Computed values

compound; system; method; result
HfO2 in the polar orthorhombic phase (space group Pca2_1, No. 29) with uncompensated V_O on 3.12% of O sites; coherent with the polar phase's (111) plane at 0% biaxial strain, in its own energetically preferred orientation, Hf32O62 simulation cell; r2SCAN+rVV10; "cell volume divided by the number of cation sites 32.94 Å^3; average biaxial film stress σf (compressive negative) -0.1 GPa"
(Mg, Sn)-codoped w-GaN with Mg on 12.5% and Sn on 12.5% of cation sites; zero pressure, one Ga36Mg6Sn6N48 SQS; r2SCAN+rVV10; "cell volume divided by the number of cation sites 23.84 Å^3; c/a ratio 1.618; average internal cell parameter u, in units of c 0.3787"